Computed values

ωB97X-D3(BJ) gives gaseous Si(OMe)3(OCH2CF3)⁺ (doublet, cation of: trimethoxy(2,2,2-trifluoroethoxy)silane) a zero point energy (ZPE) of 4.787 eV.